Simulation summary

Compound	Symmetry	Case	Method	DOS within ~0.2 eV of EF [states/eV per atom]	Mean Fermi velocity ⟨vF⟩ [10⁵ m/s]	E_strained − E_unstrained [meV atom⁻¹]	Average of the two in-plane principal stresses (tension taken as positive) [GPa]
Nb2CN	No. 25	biaxial ε∥ = +1%, (100) plane	r2SCAN	0.542	3.699	4.815	6.691